r2SCAN gives HfZrO4 (Cmmm) (at 300 K) a cutoff frequency for 50% of the phonon heat transport of 84 cm^-1 and a cutoff frequency for 90% of the phonon heat transport of 244 cm^-1.